DFT results

## NiHfF$_{6}$ (space group Fm-3m)
PBE results
volume: 16 Å³/atom